First-principles data

* SbAsO3 (P21/c): HSE06 hybrid DFT calculated least direct gap 4.65 eV
* KBiCo2O6 (P312): HSE06 hybrid DFT calculated least direct gap 3.65 eV
* HgCd(CO3)2 (P2): HSE06 hybrid DFT calculated least direct gap 4.11 eV
* Te6O11Cl2 (P21): HSE06 hybrid DFT calculated least direct gap 4.18 eV